DFT results

Task: estimate the r2SCAN+U+rVV10 result for Cs2RbNiCl6 (Fm-3m).
Answer: Ni magnetic moment 1.30 μB and Cl magnetic moment -0.04 μB

Q: What does r²SCAN give for MoMn2B4 (Immm)?
A: The Mo magnetic moment is -0.09 μB and the Mn magnetic moment is 2.21 μB.